| formula | case | functional | remark | result |
|---|---|---|---|---|
| reaction MoCl* → Mo* + Cl* on Mo/Si-terminated tetragonal MoSi2(110) | - | r2SCAN+rVV10//rev-vdW-DF2 | the same calculation in rev-vdW-DF2 missed its lab check | forward activation barrier from the adsorbed reactant 0.96 eV |
| scission of surface-bound CH2C(C)CH into surface-bound CH2CC and CH on Ru(10-11) | - | RPBE//rev-vdW-DF2 | - | forward activation barrier from the adsorbed reactant 0.67 eV |
| scission of surface-bound CHC(O)CHC into surface-bound CCHCO and CH on Mo(110) | - | r2SCAN+rVV10//rev-vdW-DF2 | the same calculation in rev-vdW-DF2 missed its lab check | forward activation barrier from the adsorbed reactant 0.67 eV |
| the reaction Rh(acac)(cod)* → Rh(cyclo[CH2CH2CHCHCH2CHCHCH])(acac)* + H* on Rh(111) precovered with 5.7 NH per nm² | 1.57 nm² cell, acac: acetylacetonate, cod: 1,5-cyclooctadiene | r2SCAN+rVV10//rev-vdW-DF2 | the same calculation in rev-vdW-DF2 missed its lab check on clean surfaces' barriers; the slab's lower magnetic state isn't used | forward activation barrier from the adsorbed reactant 1.12 eV; saddle-point energy with respect to the gaseous reactant -0.46 eV |